Calculated properties

formula; space group; system; functional; remark; ΔEf [eV]
intermetallic Mg2InGa; No. 123; neutral In_Mg, 32-atom supercell, referenced to the pure elements; GGA-PBEsol; -; 0.31
intermetallic Ti4AgAl5; No. 123; neutral Vac_Al (site 1 of 3), 40-atom supercell, referenced to the pure elements; GGA-PBEsol; -; 2.77
intermetallic NbNi5; No. 216; neutral Vac_Nb, supercell of 24 atoms, under niobium-rich conditions; MACE-MPA-0 (machine-learned potential); -; 4.23
Sr2NiCu3Si2; P3m1; neutral Si-on-Cu antisite (site 1 of 3), 32-atom cell, from the pure elements; r2SCAN+rVV10; doubtful: it includes the strain energy of another functional's geometry; 0.27
Hf2TiSiO8; No. 35; neutral Vac_O (site 3 of 4), 24-atom supercell, referenced to the pure elements; WC; doubtful: it includes the strain energy of another functional's geometry; 6.15
BaInTeO6; No. 149; neutral Vac_O, 27-atom supercell, referenced to the pure elements; GGA-PBEsol; -; -0.69
W2MoCrN4 (tungsten molybdenum chromium nitride); No. 187; neutral Vac_W, 32-atom supercell, referenced to the pure elements; PET-MAD-S 1.6 (machine-learned potential); -; -0.96
intermetallic TaNbRu4Co2; No. 123; neutral Ta_Nb, 32-atom supercell, referenced to the pure elements; GGA-PBEsol; -; -0.21
intermetallic Mg9In2Sn; No. 123; neutral In_i, 24-atom supercell, referenced to the pure elements; GAM; doubtful; 2.84
Ga6NP2As3; No. 5; neutral Ga_As (site 1 of 3), 36-atom supercell, referenced to the pure elements; GGA-PBEsol; -; 1.86
La2Ni4P3 (lanthanum nickel phosphide); No. 119; neutral Vac_P (6-fold site), 36-atom supercell, referenced to the pure elements; MACE-MPA-0 (machine-learned potential); -; 2.67
In2PSb; No. 164; neutral Vac_Sb (site 1 of 2), 36-atom supercell, referenced to the pure elements; HSE; doubtful: it includes the strain energy of another functional's geometry; 0.09
SrAuBiSe3 (strontium gold bismuth selenide); No. 11; neutral Sr_Bi, 24-atom supercell, referenced to the pure elements; rev-vdW-DF2; doubtful: it includes the strain energy of another functional's geometry; -2.52
PdNb2S2Se4; No. 12; neutral O_i, 27-atom supercell, referenced to the pure elements; r2SCAN+rVV10; -; -0.45
CaTi2IrO8; Cmmm; neutral O interstitial, 24-atom cell, from the pure elements; SevenNet-0 (machine-learned potential); doubtful; 0.62
Au5Ag; P4/mmm; neutral Au vacancy (site 2 of 3), 24-atom cell, Ag-rich; r²SCAN; -; 0.42
Ba2PbB6O12; No. 148; neutral Vac_Ba, 42-atom supercell, referenced to the pure elements; HSE; -; 7.95
Ti3Ru2; P4/mmm; neutral Ti-on-Ru antisite (site 2 of 2), 40-atom cell, Ru-rich; r²SCAN; -; 3.32
YNbSn; P4/nmm; neutral Sn vacancy, 24-atom cell, from the pure elements; SCAN+rVV10; doubtful: it includes the strain energy of another functional's geometry; 4.11
intermetallic Ca2PdCuAl4; No. 38; neutral Vac_Pd, 32-atom supercell, referenced to the pure elements; r²SCAN; -; 2.85
intermetallic PtPd3In4; No. 166; neutral Vac_Pd (8-fold site), 32-atom supercell, referenced to the pure elements; GGA-PBEsol; -; 1.07
Hf2VAuC; P4/mmm; neutral Au-on-V antisite, 30-atom cell, from the pure elements; r²SCAN; -; 1.72
Cs4Rb2SbBi; No. 187; neutral Vac_Rb (9-fold site), 32-atom supercell, referenced to the pure elements; PET-MAD-S 1.6 (machine-learned potential); -; 1.05
intermetallic Pd5Al3; No. 193; neutral Xe_i, supercell of 32 atoms, under aluminum-rich conditions; PET-OMAD-S (machine-learned potential); -; 6.36